Simulation summary

## Mg2VN3 (space group Cmc21), (100) surface
r2SCAN results
ionization energy: 4.36 eV